Calculations on a Ga atom (bonded to 4 O; 3.89 Å from the defect) at an O vacancy holding one H (charge +1; as H on metal; the missing O was bonded to 2 Ga; nearest metals Ga at 1.8 Å, Ga at 2.4 Å, Zn at 2.7 Å, Ga at 2.9 Å and Zn at 3.0 Å) in amorphous In-Ga-Zn oxide (In:Ga:Zn = 1:4:1) with LAK on r2SCAN geometries (remark: such values missed their lab check; a learned potential made the glass) yield a ⁷¹Ga C_Q of 9.5 MHz. Calculations on a Ga atom (bonded to 4 O; 2.83 Å from the defect) at interstitial H (charge -1; as H on metal; nearest metals Ga at 1.6 Å, Ga at 2.6 Å, Ga at 2.7 Å, Ga at 2.8 Å and Zn at 2.9 Å) in a-Ga-Zn-O (cation ratio Ga:Zn = 5:1) with DFT-r2SCAN (remark: such values missed their lab check; a learned potential made the glass; usually not the lowest form at this charge) yield a ⁷¹Ga C_Q of 5.5 MHz and an electric field gradient asymmetry parameter of 0.80. Calculations on a Ga atom (bonded to 4 O; 2.88 Å from the defect) at an O vacancy (charge +2; the missing O was bonded to 3 Ga; nearest metals Ga at 1.9 Å, Ga at 2.2 Å, Ga at 2.9 Å, Ga at 3.0 Å and Ga at 3.2 Å) in a-Ga2O3 with DFT-r2SCAN (remark: such values missed their lab check; a learned potential made the glass; includes a lasting rearrangement of the glass) yield a ⁷¹Ga C_Q of -7.3 MHz and an electric field gradient asymmetry parameter of 0.56. Calculations on a Ga atom (neighbours O at 1.84, 1.85 and 1.85 Å; H at 1.61 Å; nearest metal Ga at 3.08 Å; 1.61 Å from the defect) at an O vacancy holding two H (charge 0; as two H on metals; the missing O was bonded to 1 In and 2 Ga; nearest metals Ga at 1.8 Å, In at 2.2 Å, Ga at 2.4 Å, Ga at 3.4 Å and Ga at 3.8 Å) in amorphous mixed oxide of indium, gallium and zinc in the atomic proportions 2:3:1 with LAK on r2SCAN geometries (remark: such values missed their lab check; a learned potential made the glass) yield a ⁷¹Ga C_Q of 7.0 MHz and an electric field gradient asymmetry parameter of 0.41. With HSE06 on r2SCAN geometries, we obtain for a Ga atom (bonded to 4 O at 1.80 to 1.88 Å) (the lower in coupling of 2 such) in a-Ga-Zn-O (cation ratio Ga:Zn = 1:1) (melt-quench model no. 6, without defects) (remark: such values missed their lab check; a learned potential made the glass) a ⁷¹Ga C_Q of -15.4 MHz. With DFT-r2SCAN, we obtain for a Ga atom (bonded to 4 O at 1.88 to 1.90 Å) in a-In-Ga-O (cation ratio In:Ga = 1:5) (melt-quench model no. 5, without defects) (remark: such values missed their lab check; a learned potential made the glass) a ⁷¹Ga C_Q of -16.9 MHz and an electric field gradient asymmetry parameter of 0.78. Calculations on a Ga atom (bonded to 4 O; 3.25 Å from the defect) at an O vacancy holding one H (charge +1; as H on metal; the missing O was bonded to 3 Ga; nearest metals Ga at 1.9 Å, Ga at 2.3 Å, Ga at 2.7 Å, Ga at 2.9 Å and Ga at 2.9 Å) in a-In-Ga-O (cation ratio In:Ga = 1:2) with DFT-r2SCAN (remark: such values missed their lab check; a learned potential made the glass) yield a ⁷¹Ga C_Q of -17.1 MHz and an electric field gradient asymmetry parameter of 0.70. Calculations on a Ga atom (bonded to 4 O at 1.78 to 1.95 Å) in amorphous mixed oxide of indium, gallium and zinc in the atomic proportions 1:3:6 (melt-quench model no. 6, without defects) with DFT-r2SCAN (remark: such values missed their lab check; a learned potential made the glass) yield a ⁷¹Ga C_Q of -29.7 MHz and an electric field gradient asymmetry parameter of 0.73. Calculations on a Ga atom (with a share of the trapped electrons; neighbours O at 1.82, 1.87 and 1.91 Å; nearest metal Ga at 2.54 Å; 1.75 Å from the defect) at an O vacancy (charge 0; the missing O was bonded to 2 Ga and 1 Zn; nearest metals Ga at 1.5 Å, Ga at 1.7 Å, Zn at 2.0 Å, Zn at 3.5 Å and Ga at 3.6 Å) in amorphous mixed oxide of indium, gallium and zinc in the atomic proportions 1:1:2 with DFT-r2SCAN (remark: such values missed their lab check; a learned potential made the glass; the sign means little, as η is near 1) yield a ⁷¹Ga C_Q of -9.4 MHz and an electric field gradient asymmetry parameter of 0.95. With DFT-r2SCAN, we obtain for a Ga atom (bonded to 4 O; 3.28 Å from the defect) at interstitial H (charge -1; as H on metal; nearest metals Ga at 1.6 Å, Ga at 3.3 Å, Ga at 3.4 Å, Ga at 3.5 Å and Ga at 3.5 Å) in a-Ga-Zn-O (cation ratio Ga:Zn = 2:1) (remark: such values missed their lab check; a learned potential made the glass; usually not the lowest form at this charge) a ⁷¹Ga C_Q of 19.3 MHz and an electric field gradient asymmetry parameter of 0.50. Calculations on a Ga atom (bonded to 5 O; 3.76 Å from the defect) at an O vacancy (charge 0; the missing O was bonded to 3 In and 1 Ga; nearest metals In at 1.8 Å, In at 2.0 Å, Ga at 2.1 Å, In at 2.7 Å and Ga at 3.7 Å) in amorphous In-Ga oxide (In:Ga = 3:1) with DFT-r2SCAN (remark: such values missed their lab check; a learned potential made the glass; it may ionize in a larger cell) yield a ⁷¹Ga C_Q of 9.0 MHz and an electric field gradient asymmetry parameter of 0.03. Calculations on a Ga atom (bonded to 4 O; to 5 O without the defect; 2.03 Å from the defect) at an O vacancy (charge 0; the missing O was bonded to 1 In, 2 Ga and 1 Zn; nearest metals In at 1.6 Å, Ga at 2.0 Å, Zn at 2.1 Å, Ga at 2.2 Å and Zn at 3.6 Å) in amorphous mixed oxide of indium, gallium and zinc in the atomic proportions 1:3:2 with HSE06 on r2SCAN geometries (remark: such values missed their lab check; a learned potential made the glass) yield a ⁷¹Ga C_Q of -16.1 MHz.